[HSE06] tetragonal GaScCu2S4 in I-4: computed E_gap = 2.51 eV
[HSE06] Cs2Au2Sn in I4/mmm: computed E_gap = 0.00 eV
[r2SCAN] tetragonal HgBaKSb in P4/nmm: computed E_gap = 1.09 eV
[r2SCAN+rVV10] rhombohedral Ba4Ti3SiB8O24 in R-3c: computed E_gap = 3.00 eV
[HSE06 with spin-orbit coupling] monoclinic ZnAg2Cs2As2 in C2/m: computed E_gap = 2.45 eV
[HSE06] orthorhombic scandium(III) telluride in Fddd: computed E_gap = 0.60 eV
[HSE06] Mn3WN4 in Pmn21: computed E_gap = 2.84 eV
[r2SCAN] Ag3B7O13Br in F-43c: computed E_gap = 0.31 eV